DFT results

elpasolite Rb₂KCoF₆ was studied in HSE06, where its theoretical E_g (direct) equals 5.49 eV. Mn₃Rh₄Bi [I4/mmm] was studied in r2SCAN+rVV10, where its cell volume per atom equals 15.0 Å^3/atom. Zn₃NiO₄ [Pm3̄m] was studied in PBE, where its largest atom-resolved magnetic moment equals 1.40 μB, its J_s equals 0.00 T and its energetic preference for ferromagnetism over the lowest-lying alternative ordering equals -285 meV per magnetic atom. Na₅InS₄ [P2₁/m] was studied in r2SCAN, where its cell volume per atom equals 23.2 Å^3/atom. MgZnSi₂P₄ [P222₁] was studied in r2SCAN, where its cell volume per atom equals 19.9 Å^3/atom. K3MnBr3Cl2 [P63/mcm] was studied in the learned potential PET-OMATPES, at its own relaxed structure and not DFT's, where its atomic volume predicted by a machine-learning interatomic potential equals 28.73 Å^3/atom, its ML-potential formation energy E_form equals -1.816 eV atom⁻¹ and its energy with respect to competing phases using a machine-learning interatomic potential equals 81 meV per atom. NaBaP [P-62m] was studied in r2SCAN+rVV10, where its calculated density equals 3.77 g/cc, its E_compound − E_competing phases equals -75 meV per atom and its cohesive energy equals 3.29 eV atom⁻¹. YbTe [F4̄3m] was studied in r2SCAN+rVV10, where its formation energy per atom equals -1.43 eV atom⁻¹. Within r2SCAN+rVV10, alpha-Sr3(PO4)2 [R-3m] is found to have a magnetic moment of 0.00 Bohr magnetons per atom. BaMn₂Ge₂ [I4/mmm] was studied in r2SCAN, where its calculated density equals 5.94 g/cc, its E_compound − E_competing phases equals -61 meV per atom, its cohesive energy equals 3.74 eV atom⁻¹ and its density of states at the Fermi energy equals 0.18 per eV per atom. Within r2SCAN+U+rVV10, Cr₂F₅ [C2/c] is found to have a formation energy per atom of -2.88 eV atom⁻¹. Within r2SCAN+U, Mn₂ScTaO₆ [R3] is found to have a theoretical band gap E_g of 3.28 eV. NaCuSe [P6₃/mmc] was studied in r2SCAN, where its calculated density equals 4.63 g/cc and its E_compound − E_competing phases equals 23 meV per atom. Within PBE, CsScS2 [R-3m] is found to have a magnetic moment of 0.00 Bohr magnetons per atom. Within r2SCAN, Nb5Au7 [P3m1] is found to have an E_compound − E_competing phases of 46 meV per atom. BeSiO₃ [Aem2] was studied in a fit to the RPA's screening (on r2SCAN's bands), where its screening parameter μ equals 1.44 Å⁻¹.